Calculations on the 24 In atoms in amorphous multicomponent oxide with In, Ga and Zn cations in a mole ratio of 2:3:1 (defect-free, quenched sample 6) with r2SCAN (remark: not checked against measurements; a learned potential made the glass) yield a mean initial-state In 1s BE shift of the 10 atoms with 5 O nearest neighbors (vs. the overall In mean) of 0.09 eV and a mean initial-state In 1s BE shift of the 13 atoms with 6 O nearest neighbors (vs. the overall In mean) of -0.08 eV.
Calculations on the splitting of surface-bound Al(C<sub>2</sub>H<sub>5</sub>)<sub>2</sub>(acac) into Al(C<sub>2</sub>H<sub>5</sub>)<sub>2</sub> and acac adsorbates on the RuAl(110) surface terminated by aluminum and ruthenium (acac: acetylacetonate) with rev-vdW-DF2 yield an Al-O bond length in the transition state (breaking bond) of 2.53 Å, an imaginary frequency of the transition state (magnitude, rigid slab) of 107 cm^-1, a net Bader charge of the adsorbate at the transition state of -0.80 e and a zero-point energy contribution to the forward activation barrier of -0.05 eV.
Calculations on clean monoclinic HfO<sub>2</sub>(-111) substrate after InCl<sub>3</sub> adsorption (coverage 0.76 per nm², intact) with r2SCAN+rVV10 yield an E<sub>def</sub>,surf of 1.13 eV, an E(adsorbate in adsorbed geometry) − E(relaxed free adsorbate) of 1.00 eV, an E<sub>int</sub> between the deformed adsorbate and surface of -5.19 eV, a nonlocal vdW term of the adsorption energy of -0.51 eV, an adsorption-induced change in zero-point energy of 0.03 eV and a highest harmonic vibrational frequency of the adsorbate of 372 cm^-1.
Calculations on a Zn atom (bonded to 4 O; 2.51 Å from the defect) at an O vacancy (charge +2; the missing O was bonded to 2 Ga and 1 Zn; nearest metals Ga at 1.8 Å, Zn at 2.5 Å, Ga at 2.6 Å, Ga at 2.7 Å and Ga at 3.4 Å) in amorphous Ga-Zn oxide (Ga:Zn = 1:1) with r2SCAN (remark: such values missed their lab check; a learned potential made the glass; includes a lasting rearrangement of the glass) yield a ⁶⁷Zn quadrupole coupling C_Q (eQV_zz/h) of -23.4 MHz and an electric field gradient asymmetry parameter of 0.80.